First-principles data

L12 PtAu$_3$ [No. 221], +1% uniaxial strain along [111], other dimensions held | DFT (r2SCAN) (remark: doubtful) | E(ε) − E(0) 1.151 meV/atom
Ga$_2$PAs [No. 8], +2.4% biaxial strain in the (010) plane | MACE-MPA-0 (machine-learned potential) | E(ε) − E(0) 9.329 meV/atom | avg. in-plane stress (+ = tension) 2.708 GPa
MgGeN2 [R3m], +1.6% biaxial strain in the (0001) plane | MACE-MPA-0+D3(BJ) (machine-learned potential) | E(ε) − E(0) 5.820 meV/atom | avg. in-plane stress (+ = tension) 4.654 GPa
BN [No. 42], -1.5% biaxial strain in the (010) plane | DFT (LDA) | E(ε) − E(0) 14.19 meV/atom | avg. in-plane stress (+ = tension) -17.77 GPa
lead zirconium oxide (PbZrO$_3$) [No. 38], +1.5% uniaxial strain along [010] | vdW-DF-cx | E(ε) − E(0) 1.800 meV/atom | uniaxial stress σ (positive in tension) 2.719 GPa
gallium aluminum oxide (GaAlO$_3$) [No. 155], -2% biaxial strain in the (0001) plane | DFT (PBEsol) | E(ε) − E(0) 12.60 meV/atom | avg. in-plane stress (+ = tension) -10.88 GPa
molybdenum carbide (MoC) [No. 156], +3% biaxial strain in the (0001) plane | DFT (LDA) (remark: doubtful) | E(ε) − E(0) 37.44 meV/atom
SrPbZrTiO6 [P4mm], -3% uniaxial strain along [001] | DFT (PBEsol) | E(ε) − E(0) 5.425 meV/atom | uniaxial stress σ (positive in tension) -4.658 GPa
MoGeSi [No. 107], +2% biaxial strain in the (001) plane, other dimensions held | DFT (PBEsol) | E(ε) − E(0) 15.99 meV/atom | avg. in-plane stress (+ = tension) 8.828 GPa
Nb3AsP2 [Cm], +4.5% biaxial strain in the (001) plane, other dimensions held | PET-MAD-S 1.6 (machine-learned potential) | E(ε) − E(0) 72.16 meV/atom | avg. in-plane stress (+ = tension) 14.59 GPa
indium gallium nitride (InGaN$_2$) [No. 156], +1% biaxial strain in the (10-10) plane | optB88-vdW | E(ε) − E(0) 2.215 meV/atom | avg. in-plane stress (+ = tension) 2.562 GPa
westerveldite (FeAs), +1.2% shear strain between [001] and [100] | PET-OMat-S (machine-learned potential) | E(ε) − E(0) 0.728 meV/atom | stress in shear 1.417 GPa
Si$_3$C$_5$ [No. 215], -1.5% biaxial strain in the (001) plane | GFN1-xTB (tight binding) | E(ε) − E(0) 6.232 meV/atom | avg. in-plane stress (+ = tension) -6.987 GPa
magnesium zinc oxide (Mg$_5$ZnO$_6$) [No. 12], +1.5% biaxial strain in the (010) plane | DFT (PBE) | E(ε) − E(0) 4.391 meV/atom | avg. in-plane stress (+ = tension) 5.028 GPa
niobium oxide (NbO$_2$), 2D sheet, +1% biaxial strain in its plane | optB88-vdW | E(ε) − E(0) 3.291 meV/atom | mean normal membrane stress (tension positive) 2.689 N/m
Zr$_3$Si$_3$N$_8$ [No. 174], +1.6% biaxial strain in the (0001) plane | DFT (PBE) | E(ε) − E(0) 5.843 meV/atom | avg. in-plane stress (+ = tension) 4.647 GPa
Ruddlesden-Popper Ba$_2$ZrO$_4$, -1.5% uniaxial strain along [110] | PET-OMAD-S+D3(BJ) (machine-learned potential) | E(ε) − E(0) 1.880 meV/atom | uniaxial stress σ (positive in tension) -2.499 GPa
Ga$_2$TeS [No. 46], +1.5% biaxial strain in the (001) plane, other dimensions held | DFT (PBE) | E(ε) − E(0) 2.003 meV/atom | avg. in-plane stress (+ = tension) 0.913 GPa
yttrium indium aluminum nitride (Y$_3$In$_2$Al$_3$N$_8$) [No. 8], -2.4% biaxial strain in the (001) plane, other dimensions held | SevenNet-0 (machine-learned potential) | E(ε) − E(0) 17.22 meV/atom | avg. in-plane stress (+ = tension) -10.02 GPa
Pb$_2$SeTe [No. 123], +0.75% uniaxial strain along [110] | DFT (PBE) | E(ε) − E(0) 0.589 meV/atom | uniaxial stress σ (positive in tension) 0.770 GPa
WSSe, sheet, +0.8% biaxial strain in its plane | Stillinger-Weber (force field) | E(ε) − E(0) 1.800 meV/atom | mean normal membrane stress (tension positive) 1.181 N/m
Al3As2Sb [I-4m2], -2% biaxial strain in the (001) plane | DFT (r2SCAN) | E(ε) − E(0) 6.962 meV/atom | avg. in-plane stress (+ = tension) -2.286 GPa
indium gallium oxide (InGa$_3$O$_6$) [No. 8], +2.25% uniaxial strain along [010], other dimensions held | SevenNet-0 (machine-learned potential) | E(ε) − E(0) 4.780 meV/atom | uniaxial stress σ (positive in tension) 5.627 GPa
thallium silver selenide (TlAg$_3$Se$_2$) [No. 12], -1.6% biaxial strain in the (001) plane | DFT (r2SCAN) | E(ε) − E(0) 1.842 meV/atom | avg. in-plane stress (+ = tension) -0.776 GPa